First-principles data

At the r²SCAN level, the (110) surface of Fe5Pt4Pd in P4/mmm (3.8 Å film) shows a surface energy σ of 2.15 J m-2.
At the r²SCAN level, the AuInSn (1 1 0) surface in F-43m (film thickness 11.7 Å) shows an electron work function of 4.37 eV.
Measurements on bulk LaRh2 (Fd-3m) find a band gap of 0 eV (a metal, no gap). According to r2SCAN+SOC, the LaRh₂ (10-10) surface in P6₃/mmc (film thickness 13.9 Å) has a theoretical Eg of 0.00 eV.
At the r²SCAN level, an Au_{Ru} center in RuCo₂Ni in P4/mmm (doped with 12.5% gold) shows an average DOS within approximately ±0.4 eV of the Fermi level of 0.883 states/eV per atom, a spin polarization near the Fermi level of -34.70 %, a net μ_spin per cell of 46.7 Bohr magnetons and a maximum spin magnetic moment on a single atom of 2.057 Bohr magnetons.
At the BEEF-vdW level, a neutral V_{Si} center (site 3 of 3) in silica in P1 (oxygen-rich, 48 atoms/cell) (remark: doubtful: it includes the strain energy of another functional's geometry) shows a formation energy of 3.28 eV.
At the r²SCAN level, a neutral Sc-on-Mg antisite (next to 4 Mg and 4 Zn) in Mg2ScZn in F-43m (32-atom cell) shows an average DOS within approximately ±0.4 eV of the Fermi level of 0.449 states/eV per atom.
At the GGA-PBEsol level, a Zn_{Ni} center in RhPdNiAl in F-43m (substitution level 1/8) shows an average DOS within approximately ±0.4 eV of the Fermi level of 1.063 states/eV per atom, a spin polarization near the Fermi level of -38.42 % and a maximum spin magnetic moment on a single atom of 0.559 Bohr magnetons.
According to r²SCAN, Y₈CoAu₂ in C2/m has an average DOS within approximately ±0.4 eV of the Fermi level of 0.825 states/eV per atom.
At the GGA-PBEsol level, a Sn_{Bi} center in Ga₂SbBi in P-4m2 (substitution level 1/8) shows a ΔE_sub of 0.04 eV.
According to HSE, a (001) film of Cr2ZrS4 (about 11 Å thick (on the ordered crystal's own axes), with O for the outermost S) (remark: doubtful) has an electron work function of 5.46 eV.
According to HSEsol, Pd3SeSTe4 in Cm has an average DOS within approximately ±0.4 eV of the Fermi level of 0.356 states/eV per atom.
At the DFT-LDA level, a Sb_{S} center (site 1 of 3) in orpiment (arsenic trisulfide) (substitution level 1/24) (remark: doubtful: it includes the strain energy of another functional's geometry) shows a ΔE_sub of 1.43 eV.
At the BEEF-vdW level, LuCu₆O₈ in I4/mmm shows an average DOS within approximately ±0.4 eV of the Fermi level of 0.478 states/eV per atom.
According to r²SCAN, the BaSnNb₂O₈ (1 0 0) surface in C2/m (film thickness 9.0 Å) has an ionization energy of 6.20 eV.
At the EAM (force field) level, the (100) surface of Ag4Cu in C2/m (9.4 Å film) shows a surface energy σ of 1.16 J m-2.
At the r²SCAN level, the Al₂MoO₆ (0 0 1) surface in P4₂/mnm (film thickness 12.9 Å) shows an EA of 3.94 eV.
At the r²SCAN level, MoPt₅ in Cmmm shows a ΔHf of -0.21 eV per atom.
According to BEEF-vdW, a neutral V_{O} center (site 2 of 4) in ordered Mg₀.₇₅Cd₀.₁₂₅Zn₀.₁₂₅O in C2/m (32-atom supercell, referenced to the pure elements) (remark: doubtful: it includes the strain energy of another functional's geometry) has a formation energy of 4.43 eV.
At the HSE level, Ni substituting for Hf (4-fold site) in Hf3Ge2 in P4/mbm (1 in 18) shows a ΔE_sub of 1.71 eV.
At the HSE level, the (010) surface of AgCuNiSn in P21/m (6.5 Å film) shows a theoretical Eg of 0.00 eV.
At the GGA-PBEsol level, a film with its surfaces parallel to the (110) planes of Pt₈Pd (~12 Å thick ({100} of the parent cubic lattice)) shows an electron work function of 5.79 eV.
At the GGA-PBEsol level, a neutral Oᵢ center in Mg₈In in I4/mmm (27-atom simulation cell) shows an average DOS within approximately ±0.4 eV of the Fermi level of 0.411 states/eV per atom.
According to HSE, the silver indium selenide (1 0 0) surface in Pna2₁ (film thickness 11.0 Å) has a surface energy σ of 0.30 J m-2.
According to GGA-PBEsol, a neutral V_{Ru} center in TbRuGa₃ in Pm-3m (30-atom supercell, referenced to the pure elements) has a formation energy of 2.25 eV.